Simulation summary

At the DFT-PBEsol level, the band of the rock of CH3 bonded to Si (mixed with the wag of SiH2 bonded to C and Si; 2 modes per cell) at the reacting site after the step SiH3CH3(g) → SiH2CH3* + H* (at an adatom and the nearest rest atom (bare Si and bare Si)) on clean Si(111)-2×2 with adatoms (1.5 nm² surface cell) (remark: not checked against measurements; the product may have lower forms) shows an infrared intensity (per cell, field normal to the surface) of 69 km/mol.